| Compound | Space group | Functional | Remark | ΔEf [eV atom⁻¹] |
|---|---|---|---|---|
| MnZn₃ | R-3m | PBE | not the ground state | 0.1 |
| In₂CN | R-3m | LDA | - | 0.7 |
| LiBiTi₂O₆ | P4/mmm | PBEsol | doubtful: it includes the strain energy of another functional's geometry | -2.4 |
| V₄CP₂ | P-62m | SevenNet-l3i5 (machine-learned potential) | - | -0.8 |